crystal & symmetry & system & theory & remark & core-level Zr 3d binding-energy shift (relative to Zr on Hf's site at charge 0) [eV] \\
\hline
monoclinic hafnium(IV) oxide & No. 14 & (Cu$_{\mathrm{i}}$–Zr$_{\mathrm{Hf}}$) defect complex, charge +1, atom: Zr with 7 O at 2.00 to 2.37 Å and 1 Cu at 2.70 Å, part of the defect & PBEsol ΔSCF on r²SCAN geometries & such values missed their lab check, which had only other elements & 0.14 \\